Computed values

formula; symmetry; system; method; remark; result
VMo2CrO6; R3; -; r2SCAN meta-GGA; doubtful; largest spin moment on one atom 2.198 μB
HfNbTi3C5; I4mm; Y-for-Hf substitution (YHf), 1 out of 5; r2SCAN meta-GGA; -; density of states within about 0.4 eV of the Fermi level 0.197 states/eV per atom
Ta2MoSi2C5; P3m1; -; MGGAC; -; density of states within about 0.4 eV of the Fermi level 0.411 states/eV per atom
Y4CuSn8; Pmm2; Lu-for-Y substitution (LuY) (site 2 of 4), 1 out of 8; SG4; doubtful: it includes the strain energy of another functional's geometry; substitution energy 0.36 eV